Calculated properties

F-covered Ru(0001) (4.0 F atoms per nm² on the terrace), etch step *RuO2 + *F → RuO2F(g) (the Ru is an adatom, and takes F from the terrace), lateral cell area of 1.01 nm² | rev-vdW-DF2//r²SCAN+rVV10 (remark: not checked against measurements) | reaction energy (to the adsorbed product in its lowest form found) -0.31 eV